Computed values

[r2SCAN] Zr4BN [Cmmm]: bulk modulus = 153 GPa
[r2SCAN] Ni3GaTe2 [#194]: bulk modulus = 45 GPa
[r2SCAN] RaPdSi [#198]: bulk modulus = 64 GPa
[r2SCAN+D4] BiCu2SbS4 [#8]: bulk modulus = 44 GPa
[r2SCAN] NaMg6GaS8 [#225]: bulk modulus = 76 GPa
[r2SCAN] Sc2CoGe6 [C2/m]: bulk modulus = 105 GPa
[r2SCAN] Zr2(CN2)N2 [#194]: bulk modulus = 170 GPa
[PBEsol] potassium trithiostannate (K2SnS3) [#2]: bulk modulus = 16 GPa
[r2SCAN] Al4Sn3Ta3S20 [#1]: bulk modulus = 20 GPa
[r2SCAN] Ba2Pt2Al [#71]: bulk modulus = 46 GPa
[r2SCAN] Cu3Cd2Ga [#194]: bulk modulus = 112 GPa
[r2SCAN] MnPtB [#63]: bulk modulus = 179 GPa